Calculated properties

formula; symmetry; method; formation enthalpy [eV/atom]
RhIrIn₂; P4/mmm; r2SCAN; -0.3
NaFe3(SO4)2(OH)6; R-3m; r2SCAN+rVV10; -1.5
Zr₂Te₃Br; P2₁/m; r2SCAN+rVV10; -1.2
NaPd₂H₄; I4₁/a; r2SCAN; -0.2
Ni2OF3; Amm2; r2SCAN+U; -1.8
Rh₂PbBi; P6̄m2; r2SCAN; -0.2
UH₂(BH₄); P3̄m1; PBE; -0.1
Ba2TiSnS6; P-3m1; r2SCAN+rVV10; -1.6